Compound, Space group, Theory, Density of states within about 0.4 eV of the Fermi level [states/eV per atom]
Ta2MoPd, "P4/mmm, tetragonal", PBEsol, 0.801